Simulation summary

With optB88-vdW, we obtain for KCdSbI5Br [P1] a volume per atom of 41.8 A^3/atom.
With r²SCAN+SOC, we obtain for intermetallic Ca4Zn [I4/mmm] a D(E) averaged from about 0.4 eV below to about 0.4 eV above EF of 0.921 states/eV per atom.
Calculations on TiP2S6 [R3] with HSE06+D3 yield an a-axis length of 5.989 Å, a unit-cell edge length c of 19.67 Å, a volumetric mass density of 2.464 g/cm^3, an average distance from each atom to its closest neighbor of 2.065 Å and a mean separation ⟨d⟩ between phosphorus and its 4 closest neighbors of 2.052 Å.
Calculations on the yttrium gold silicide YAu2Si2 [I4/mmm] (shear strain of +2.25% between the [110] and [001] directions) with HSE06 yield a theoretical band gap of 0.00 eV.
Calculations on In6PAs5 [P3m1] with PET-MAD-S 1.6+D3(BJ) (machine-learned potential) yield a volume per atom of 27.5 A^3/atom.
Calculations on Au3NbS3Te [R3m] with revTPSS yield a hole eff. mass (directional harmonic avg.) of 0.481 m_e.
With PET-OMat-S+D3(BJ) (machine-learned potential), we obtain for LuSb2O4Cl [P4/mmm] a min. optical phonon freq. at Γ (imag. as negative) of 76.90 cm^-1, an average κL at 300 K of 5.328 W m-1 K-1, a κph(300 K) perpendicular to the c axis of 7.064 W m-1 K-1, a c-axis phonon thermal conductivity κph at T = 300 K of 1.858 W m-1 K-1 and a Tr(κL)/3 at 300 K with zero isotopic mass variance of 5.369 W m-1 K-1.
With SevenNet-l3i5 (machine-learned potential), we obtain for Ti3HfCN3 [P4/mmm] an incompressibility of 267 GPa.
Calculations on intermetallic Sc2Ag3 [I4/mmm] with HISS yield a volume per atom of 19.4 A^3/atom.
Calculations on intermetallic RhPt2Al4 [R-3m] with AM05 yield a D(E) averaged from about 0.2 eV below to about 0.2 eV above EF of 0.151 states/eV per atom.
With TM, we obtain for Nb3Mo3AgAl [Pmm2] a volume per atom of 16.4 A^3/atom.
With PBEsol, we obtain for intermetallic TaVGa [Imma] (-1% (100) biaxial strain) a volume per atom of 14.7 A^3/atom.